Simulation summary

compound	case	theory	remark	⁶⁷Zn quadrupolar coupling constant C_Q [MHz]	EFG asymmetry parameter η
low-density a-InGaZnO₄ model with ρ = 5.24 g·cm⁻³	Zn atom (with a share of the trapped electrons; neighbours O at 2.01, 2.18 and 2.45 Å; nearest metal Ga at 2.50 Å; 1.44 Å from the defect) at an O vacancy (charge 0; the missing O was bonded to 2 Ga and 1 Zn; nearest metals Zn at 1.4 Å, Ga at 1.7 Å, Ga at 2.8 Å, Ga at 3.6 Å and In at 3.7 Å)	LAK on r2SCAN geometries	such values missed their lab check; a learned potential made the glass	-30.6	0.81